With r2SCAN+rVV10, we obtain for a free-standing θ-Al2O3(-201) slab (C2/m) with 4 cation layers (indexing cell: 11.8 × 2.9 × 5.6 Å, adsorbates: none) (remark: not checked against measurements) a surface energy γ (mean of both faces) of 1.7 J/m2.
Calculations on a slab model of the tetragonal HfO2 (110) surface (P42/nmc, free-standing, 6 cation layers) (hkl in the 3.6 × 3.6 × 5.2 Å cell setting, 2 NH3/26 Å² adsorbed on each face) with r2SCAN+rVV10 (remark: not checked against measurements; it may have no barrier to the lower form; only metastable) yield a surface energy γ (mean of both faces, relative to the crystal and free NH3 at 0 K) of 1.0 J/m2, an energy with respect to the bulk monoclinic (P21/c) phase and isolated NH3 at 0 K of 396.5 meV per cation and an E_rel with respect to the lowest minimum located for this film of 240 meV per cation.